amorphous Ga-Zn oxide (Ga:Zn = 1:2), O atom (bonded to 1 Ga and 3 Zn; 3.46 Å from the defect) at interstitial H (charge -1; as a hydroxyl; nearest metals Ga at 2.4 Å, Zn at 2.4 Å, Zn at 2.5 Å, Zn at 2.6 Å and Zn at 2.7 Å)
functional: LAK on r2SCAN geometries
remark: such values missed their lab check; a learned potential made the glass; metals trap two of the electrons, and in HSE06 such forms are almost never as stable as charge +1
electric quadrupole coupling constant C_Q of the O-17 nucleus: 1.75 MHz

free-standing (001) slab of polar orthorhombic (Pca21) ZrO2 with 6 cation layers, c as the polar axis, per 1×2 cell of area 53 Å²: 2 Y replacing Zr in the innermost layers, 1 O missing, negative surface decorated with 2 H⁺ and positive surface with as many OH⁻
functional: LDA on r2SCAN+rVV10 geometries
remark: not checked against measurements; the doped film is only metastable; includes a rearrangement of a face
dopant solution energy (bixbyite Y2O3 consumed, monoclinic ZrO2 formed): -0.131 eV per Y

Si0.5Ge0.5(100)-(2×1), with one Cl on each dimer atom, etch step (*Ge)SiCl3 + Cl(g) → *Ge• + SiCl4(g) (Cl• breaking the last Si-Ge back bond, from the Si side; once the site has reacted with 2 Cl2), at a site where one Si atom starts bonded to Cl at 2.07, Cl at 2.07, Cl at 2.09, Cl at 2.68, Ge at 2.55 Å, 1.22 nm² cell
functional: RPBE//r2SCAN+rVV10
remark: not checked against measurements; includes the strain of a crowded layer; one random arrangement of the alloy; other bonds change too
energy to desorb the gaseous product: -0.19 eV

ZnSe, potassium atom occupying a zinc lattice site
functional: DD-RSH-CAM
nearest-neighbor K-Se distance (charge state +1): 3.05 angstrom
K off-site displacement, q = +1: 1.25 angstrom
nearest-neighbor K-Se distance (charge state 0): 2.85 angstrom
K off-site displacement, q = 0: 1.09 angstrom
nearest-neighbor K-Se distance (charge state -1): 2.78 angstrom
K off-site displacement, q = -1: 0.82 angstrom

pre-reaction complex of the gas-phase protolysis MoF5 + (CH3)3CNH2 → Mo((CH3)3CNH)F4 + HF, calculated as a doublet
functional: ωB97X-D3(BJ)
Mo–F separation for the bond that undergoes scission in the reaction: 1.83 angstrom
Mayer bond order (MBO) of the Mo–F bond cleaved during the reaction: 0.94
H–N separation for the bond that undergoes scission in the reaction: 1.02 angstrom
Mayer bond order (MBO) of the H–N bond cleaved during the reaction: 0.95
distance between the Mo and N atoms that become bonded in the reaction: 2.24 angstrom
Mayer bond order for the molybdenum–nitrogen bond established in the course of the reaction: 0.49

bare Ag(111) surface, ordered monolayer of the sulfonic acid C8H18O3S (R-SO3H → RSO3* + ½ H2, R = octyl), grafting density 3.47 molecules/nm², 1 per simulation cell
functional: optB88-vdW on rev-vdW-DF2 geometries
remark: not checked against measurements
reaction energy per molecule relative to the uncoated surface and gas-phase molecules (negative = favorable): -1.72 eV

α-cristobalite SiO2(101) with 4.9 single silanols per nm², loss peak (mostly the O-H stretch of OH bonded to Hf; the lower in wavenumber of 2 such) in the infrared difference spectrum (after less before, reacting groups only, field normal to the surface, 20 cm-1 line width) of the step Hf-O-H* + GaMe3 → Hf-O-GaMe2* + CH4 (earlier: HfCl4 binds at O-H and loses Cl as HCl, then H2O replaces the grafted group's Cl with OH, releasing HCl (three times)), 1.6 nm² cell
functional: r2SCAN+rVV10
remark: such values missed their lab check in r2SCAN+rVV10; the product may have lower forms
harmonic vibrational frequency: 3807 1/cm

amorphous multicomponent oxide with In, Ga and Zn cations in a mole ratio of 1:4:1, Ga atom (bonded to 4 O; 3.38 Å from the defect) at an O vacancy holding one H (charge +1; as H on metal; the missing O was bonded to 1 In and 2 Ga; nearest metals Ga at 2.1 Å, In at 2.5 Å, Ga at 2.6 Å, Ga at 3.2 Å and Ga at 3.4 Å)
functional: r2SCAN
remark: not checked against measurements; a learned potential made the glass; without the cell's charged background, about 0.2 eV higher per unit of positive charge; with the core hole its sign may differ
Ga 1s XPS binding energy shift (initial-state approximation) referenced to the mean of all Ga sites in the defect-free film: -0.39 eV
Ga 1s binding energy shift without final-state effects, relative to the same atom in the absence of the defect: 0.13 eV

atom of iodine bound to the silicon-terminated (10-12) face of TaSi2 already covered with 3.9 N(CH3)2 units per square nanometer, slab cell with a surface area of 1.53 nm²
functional: optB88-vdW//rev-vdW-DF2
remark: the same calculation in rev-vdW-DF2 missed its lab check on clean surfaces; the surface itself rearranges
adsorption energy relative to that on the clean surface (positive = destabilized): 0.31 eV

beta-Ga2O3 (C2/m, no. 12), sulfur–carbon complex (S(O)–C(O)), charge +1, spin 1/2, on the O site with 3 Ga at a mean 1.91 Å and the O site with 3 Ga at a mean 1.91 Å, about C1 symmetry, nucleus: Ga with 5 O at 1.92 to 2.03 Å, 4.29 Å from the atom with the most spin
functional: PBEsol on HSE06 geometries
remark: this charge is never the stable one; the isotropic part lacks core polarization
A_iso(⁶⁹Ga): 41.2 MHz
anisotropic part (A∥ − a_iso)/2 of the ⁶⁹Ga hyperfine interaction: 3.80 MHz

PH3 on fluorinated bixbyite In2O3(111) (10.1 F/nm²), 0.56 intact molecules per nm²
functional: r2SCAN+rVV10
remark: electrons probably enter the slab's conduction band, so it's sensitive to the cell and method; a lower structure may have been missed; one of several forms of this termination
nonlocal dispersion contribution to the adsorption energy: -0.21 eV
ΔZPVE upon adsorption: 0.20 eV
highest adsorbate harmonic frequency: 2559 1/cm

RuAl (Pm-3m), Rh on Ru's site
functional: r2SCAN
remark: not checked against measurements
Rh impurity formation energy, referenced to bulk Rh and bulk Ru: -1.08 eV

the aqueous cleavage of the Ga-O bond of Ga(OH)2(H2O)-OGa(OH)2(H2O) (a cluster model of Ga2O3) by H3PO4, 3 further explicit waters, etchant at 1 mol/L, a path on which the metal first binds the new group
functional: ωB97M-V/SMD//B3LYP-D4
remark: this method missed its lab check; includes the metal's uptake of water; the metal may hold too few waters; forms with a further bridge, which can be much lower, were left out
electronic energy change on forming the reactant complex from the isolated reactants: -126.0 kJ mol⁻¹
ΔE‡_el (separated reactants → TS1, Ga-O bond formation): -115.9 kJ mol⁻¹
electronic energy of the second transition state (Ga–O bond breaking) with respect to the isolated reactants: -108.8 kJ mol⁻¹
electronic energy of the post-reactive complex measured from the reactants at infinite separation: -132.5 kJ mol⁻¹

Nb (Im-3m, no. 229), Li solute
functional: PBEsol on r2SCAN geometries
remark: the same calculation in r2SCAN missed its lab check; this route is in doubt
equilibrium interstitial diffusion activation energy Q, measured from its lowest-energy site: 2.22 eV

hydroxyl-terminated α-Al2O3(0001) at a bridging OH coverage of 15.3 nm⁻², Hf atom (in a molecule with no bond to the surface; bonded to 4 N) of intact adsorbed Hf(NEtMe)4, areal coverage of 0.73 per square nanometer
functional: r2SCAN on r2SCAN+rVV10 geometries
ground-state Bader charge of Hf: 2.33 e
net Bader charge of the core-ionized hafnium atom, core-hole charge included: 2.31 e
Bader electrons gained by the adsorbate upon core-hole creation (overestimates the charge transfer): 0.08

luzonite-type Ga3AlAs4, chlorine atom occupying an arsenic lattice site (Cl(As)), ordered phase of the alloy
functional: r2SCAN
Bader charge of the Cl atom in charge state +2: -0.79 e
Bader charge of the Cl atom in charge state 0: -0.84 e

NbN (P-6m2), Ni migration by the vacancy mechanism, on N's site, paired with a vacancy of N
functional: r2SCAN
remark: this method missed its lab check
diffusion activation energy at constant vacancy concentration: 2.01 eV

Al(CH3)2 on Al-terminated Al3Ta(110) with 3.6 preadsorbed N(CH3)2 per nm², slab cell with a surface area of 1.4 nm²
functional: rev-vdW-DF2
remark: the layer rearranges into a higher form than its reference, and a lower one may exist
nearest-neighbour distance from adsorbate Al to surface Al: 2.66 angstrom
nearest surface Ta distance from adsorbate Al: 2.85 angstrom
nearest surface Al distance from adsorbate C: 2.32 angstrom
d_max(Al-C) within the adsorbate: 2.13 angstrom
d_max(C-H) within the adsorbate: 1.11 angstrom

reaction Ni(CH3N(CH3)CH2C(CH3)O)(dmap)* → Ni(dmap)* + CH3N(CH3)CH2C(CH3)O* on Al-terminated Ni2Al3(10-11), dmap: 1-dimethylamino-2-propoxide
functional: RPBE//rev-vdW-DF2
remark: a bond is so stretched that an adsorbate may be little more than its pieces
activation barrier relative to the adsorbed reactant: 0.82 eV

solid Os(C10H22N2)O2 (C10H22N2 has SMILES CC(C)(C)[N-]CC[N-]C(C)(C)C), molecular crystal, space group Pbcn, 4 formula units per primitive cell
functional: rev-vdW-DF2
remark: this method missed its lab check on differences between like compounds
zero-point energy change on sublimation: -2.7 kJ mol⁻¹

HfZrO4 (Pc, no. 7), silicon–silicon complex (Si(Hf)–Si(Hf)), polar orthorhombic phase, Hf and Zr in alternate (001) planes, charge 0, C1 symmetry, atom: the defect's Si with the shorter distance to its nearest O, with 5 O as neighbours
functional: r2SCAN
highest single-atom vibrational wavenumber with all other atoms frozen: 565 1/cm
single-atom vibrational frequency along the axis of intermediate stiffness with all other atoms frozen: 520 1/cm
Einstein-oscillator wavenumber ν̃_E for one atom vibrating along its axis of smallest force constant in an otherwise rigid lattice: 385 1/cm

the first transition state in the aqueous cleavage of the Si-H bond of SiH3-H by NH2O⁻, 3 further explicit waters, etchant at 1 mol/L, associative path; at this point: Si-O forms and H transfer
functional: ωB97M-V/SMD//B3LYP-D4
Wiberg bond index of the Si–H bond to the leaving group: 0.92
intrinsic atomic orbital (IAO) charge on the Si center: 0.62 e
charge of the departing H atom in the intrinsic atomic orbital basis: -0.18 e
bond order (Wiberg) of the nascent Si–O bond: 0.18

the reactant complex of the gas-phase oxidative addition WCp2 + Cl2 → WCp2Cl2, triplet
functional: ωB97X-D3(BJ)
length of the Cl-Cl bond cleaved in the reaction: 1.98 angstrom
Mayer bond index of the scissile Cl–Cl bond: 1.10
W···Cl separation for the shorter bond made in the reaction: 4.06 angstrom
MBO of the shorter W–Cl bond formed by the reaction: 0.00
r(W–Cl) for the longer of the bonds formed in the reaction: 4.53 angstrom
Mayer bond order of the longer W-Cl bond formed in the reaction: 0.00

Pca2₁ HfO2 with 6.25% Lu on cation sites, compensated by vacancies on 1.56% of O sites, (001) film, equibiaxial strain -2%, one SQS realization (Hf30Lu2O63), lowest unconstrained path found for polarization switching in 32 f.u.
functional: PBEsol
remark: not checked against measurements; the path passes a structure below both polar states
ΔEsw (switching barrier): 27.6 meV per formula unit